DFT results

crystal; case; functional; shortest C-Mo distance [Å]; Bader charge of the C solute [e]; Voronoi volume of the C solute [Å³]
C_i in the asymmetric Σ23 (40.5°) (5 1̄4 3)/(5̄ 1̄3 6) GB, bcc Mo; site ranked 2 of 82 from the most stable by a learned potential, 0.66 solute atoms per nm²; r2SCAN meta-GGA; 2.14; -1.50; 10.1